Simulation summary

According to r2SCAN, CdNiC2O6 [R-3] has a maximum local spin moment of 1.714 μB.
At the PBEsol level, Co6AgIrAl8 [Pm-3m] (remark: doubtful) shows a maximum local spin moment of 0.308 μB.
According to r2SCAN+rVV10, alpha-Cu3V2O8 [P-1] has a maximum local spin moment of 0.688 μB.
According to r2SCAN+rVV10, nickel(II) metavanadate(0 0 1) [C2/c] (d_slab = 10.6 Å) has a maximum local spin moment of 1.675 μB.
According to r2SCAN, Sr2ZrMnO6 [Fm-3m] (remark: not the ground state) has a maximum local spin moment of 2.594 μB.
At the HSEsol level, the (001) surface of VAlF5 [Immm] (11.3 Å film) shows a maximum local spin moment of 2.415 μB.
According to LDA, the (110) surface of RhCoZnAl [F-43m] (6.2 Å film) has a maximum local spin moment of 0.696 μB.
At the LDA level, a (001) film of FeF2 (about 10 Å thick, with Cl for the outermost F) shows a maximum local spin moment of 3.668 μB.